H_i-Fe_i in silicon (Si) (charge 0, spin 3/2, about Cs symmetry, nucleus: Si with 4 Si at 2.34 to 2.42 Å and 1 Fe at 2.49 Å, 2.49 Å from the atom with the most spin) was studied in r²SCAN on HSE06 geometries (remark: the isotropic part lacks core polarization), where its isotropic ²⁹Si hyperfine parameter A_iso equals 2.66 MHz and its anisotropic part b of the silicon-29 hyperfine interaction (where A∥ = a + 2b) equals 1.34 MHz.